r2SCAN+rVV10 predicts that Br2 on clean Co(0001) (coverage 1.19 per nm², reacted: split into 2 × Br (on Co), 1 Br-Br bond opened) has a shortest bond from adsorbate Br to surface Co of 2.46 Å.